{"formula": "β1-AlCu3", "sg": "Fm-3m, #225", "xc": "EAM (force field)", "mean atomic volume [Å^3/atom]": 11}
{"formula": "BiSb3Se3Te3", "sg": "Cm, #8", "xc": "MACE-MPA-0+D3(BJ) (machine-learned potential)", "mean atomic volume [Å^3/atom]": 30}
{"formula": "Ta4NbWC2N4", "sg": "Imm2", "xc": "LDA", "mean atomic volume [Å^3/atom]": 11}
{"formula": "PTaC2", "sg": "R3m, #160", "xc": "PET-OMAD-S (machine-learned potential)", "mean atomic volume [Å^3/atom]": 11}